Calculated properties

PBE+D3(BJ) run on Pd3P2S8 in P-3m1, nanosheet, 1-layer finished: energy of cleavage = 0.43 J/m²
PBE+D3(BJ) run on PtS2 in P-3m1, nanosheet, 5-layer-thick film finished: energy of cleavage = 0.61 J/m²
rev-vdW-DF2 run on CdCl2 in R-3m, sheet, 2 layers finished: energy of cleavage = 0.20 J/m²
PBE+D3(BJ) run on CuSnO2 in P4mm, nanosheet, 2-layer-thick film (remark: doubtful) finished: energy of cleavage = 0.43 J/m²
LDA run on SiH in P-3m1, nanosheet, 1-layer finished: energy of cleavage = 0.14 J/m²
PBE+D3(BJ) run on W3TaS8 in Cm, nanosheet, 1-layer finished: energy of cleavage = 0.59 J/m²
LDA run on GeSb2Se2Te2 in R3m, nanosheet, 2-layer-thick film finished: energy of cleavage = 0.45 J/m²
PBE+D3(BJ) run on WSeTe in P6_3mc, nanosheet, 2-layer-thick film finished: energy of cleavage = 0.68 J/m²